Simulation summary

compound & symmetry & case & functional & remark & magnetic moment [μB/atom] \\
\hline
GdInO$_{3}$ & No. 164 & periodic 2/2 multilayer & DFT-HSE06 & - & 1.4 \\
CeAgGe & No. 186 & - & DFT-r2SCAN & - & 0.3 \\
Mn$_{2}$CoNiSi$_{2}$ & No. 26 & periodic 1/1 multilayer & DFT-r2SCAN & - & 1.1 \\
Fe4Pt6CoNi & P4/mmm & 1 + 1 superlattice & AM05 & - & 1.4 \\
HfPtCo2Ni2 & P-4m2 & 2 + 2 superlattice & DFT-PBEsol & - & 0.5 \\
RuPtCoNi2Al3 & R3m & 1 + 1 superlattice & vdW-DF-cx & - & 0.2 \\
IrNi3 & Imm2 & - & DFT-PBEsol & - & 0.5 \\
CrMnAs$_{2}$ & No. 31 & - & optB86b-vdW & - & 0.7 \\
Ru$_{3}$Co$_{2}$Cu & No. 156 & - & DFT-r2SCAN & - & 0.6 \\
Zn2VSe2S2 & P-4 & 2 + 2 superlattice & DFT-HSE06 & - & 0.1 \\
Ti$_{2}$FeRh & No. 225 & - & optPBE-vdW & - & 0.2 \\
CrFeIr6 & P4/mmm & 1 + 1 superlattice & WC & - & 0.4 \\
MoWCo$_{8}$Pt$_{2}$ & No. 115 & periodic 1/1 multilayer & AM05 & doubtful & 0.7 \\
Lu$_{2}$NbVCo$_{8}$ & No. 115 & periodic 1/1 multilayer & DFT-PBEsol & doubtful & 0.1 \\
Ir$_{3}$PtCo$_{2}$ & No. 156 & - & DFT-r2SCAN & - & 0.7 \\
ZnCoPd$_{6}$ & No. 164 & periodic 2/2 multilayer & DFT-r2SCAN & - & 0.4 \\